Zn3PdY3 in Imm2, #44 / r²SCAN / ρλ figure of merit along the worst transport axis: 44.7 ×10⁻¹⁶ Ω m² / spin polarization of the current: -6 %
Ir6YSi4 in P-6m2, #187 / r²SCAN / ρλ figure of merit along the worst transport axis: 32.5 ×10⁻¹⁶ Ω m²
RhAlCa2O6 in C2/m, #12 / r²SCAN / ρλ figure of merit along the worst transport axis: 35.5 ×10⁻¹⁶ Ω m² / spin polarization of the current: -100 %
Al7Au3Ce in R-3c, #167 / r²SCAN / ρλ figure of merit along the worst transport axis: 67.7 ×10⁻¹⁶ Ω m²
PdLa3O in Pnma, #62 / r²SCAN / ρλ figure of merit along the worst transport axis: 30.9 ×10⁻¹⁶ Ω m²
Pd3Co in R-3m, #166 / r²SCAN / ρλ figure of merit along the worst transport axis: 14.1 ×10⁻¹⁶ Ω m² / spin polarization of the current: 13 %
Ca3NiGa3Si2 in P-62m / r²SCAN / ρλ figure of merit along the worst transport axis: 30.7 ×10⁻¹⁶ Ω m²
Ni2SrGeP in I4mm, #107 / r²SCAN / ρλ figure of merit along the worst transport axis: 15.0 ×10⁻¹⁶ Ω m²
Sc2CrFe3 in P63/mmc / r²SCAN / ρλ figure of merit along the worst transport axis: 20.3 ×10⁻¹⁶ Ω m² / spin polarization of the current: 54 %
Mg2Sb in P4/nmm, #129 / r²SCAN / ρλ figure of merit along the worst transport axis: 24.7 ×10⁻¹⁶ Ω m²
Nb2PtGa in Pmmm / r²SCAN / ρλ figure of merit along the worst transport axis: 18.1 ×10⁻¹⁶ Ω m²
Al4AuPtCa2 in Amm2, #38 / r²SCAN / ρλ figure of merit along the worst transport axis: 18.4 ×10⁻¹⁶ Ω m²
AuIr2Hf in P4/mmm, #123 / r²SCAN / ρλ figure of merit along the worst transport axis: 13.2 ×10⁻¹⁶ Ω m²
BiSb5 in Cc, #9 / r²SCAN+rVV10 / ρλ figure of merit along the worst transport axis: 175 ×10⁻¹⁶ Ω m²
GaIr5Y2B2 in P4/mbm, #127 / r²SCAN / ρλ figure of merit along the worst transport axis: 59.9 ×10⁻¹⁶ Ω m²
Cu4PdY in P-6m2, #187 / r²SCAN / ρλ figure of merit along the worst transport axis: 14.3 ×10⁻¹⁶ Ω m²
Ga2Ir3Ta in P4/mmm, #123 / r²SCAN / ρλ figure of merit along the worst transport axis: 14.4 ×10⁻¹⁶ Ω m²
RhNi2Sc3 in P4/mmm, #123 / r²SCAN / ρλ figure of merit along the worst transport axis: 11.9 ×10⁻¹⁶ Ω m²
BiNb3Ti4 in P4/mmm, #123 / r²SCAN / ρλ figure of merit along the worst transport axis: 23.0 ×10⁻¹⁶ Ω m²
Mg4IrPdSi2 in P-6m2 / r²SCAN / ρλ figure of merit along the worst transport axis: 811 ×10⁻¹⁶ Ω m²
Mn3O5 in P-1, #2 / r²SCAN+U / ρλ figure of merit along the worst transport axis: 68.9 ×10⁻¹⁶ Ω m² / spin polarization of the current: 100 %
Zr6RhPt in I4/mmm / r²SCAN / ρλ figure of merit along the worst transport axis: 15.6 ×10⁻¹⁶ Ω m²
ZnCuNiV in P4mm, #99 / r²SCAN / ρλ figure of merit along the worst transport axis: 12.6 ×10⁻¹⁶ Ω m²
MgZrSb in P4/nmm / r²SCAN / ρλ figure of merit along the worst transport axis: 411 ×10⁻¹⁶ Ω m²
Sn4AuCu3La2 in P-4m2, #115 / r²SCAN / ρλ figure of merit along the worst transport axis: 24.7 ×10⁻¹⁶ Ω m²
AlGaMg in Pnma, #62 / r²SCAN / ρλ figure of merit along the worst transport axis: 24.2 ×10⁻¹⁶ Ω m²
Ir9Sc2La in R-3m, #166 / r²SCAN / ρλ figure of merit along the worst transport axis: 13.2 ×10⁻¹⁶ Ω m²
Ga5Ag2Ba in Immm, #71 / r²SCAN / ρλ figure of merit along the worst transport axis: 18.1 ×10⁻¹⁶ Ω m²
Au8CuSi2 in Immm, #71 / r²SCAN / ρλ figure of merit along the worst transport axis: 16.2 ×10⁻¹⁶ Ω m²
AuPtNb in Cmcm, #63 / r²SCAN / ρλ figure of merit along the worst transport axis: 22.0 ×10⁻¹⁶ Ω m²
TaNbSi2Sb2 in P4mm / r²SCAN / ρλ figure of merit along the worst transport axis: 51.8 ×10⁻¹⁶ Ω m²
Y4P2Se in R-3m, #166 / r²SCAN+rVV10 / ρλ figure of merit along the worst transport axis: 63.9 ×10⁻¹⁶ Ω m²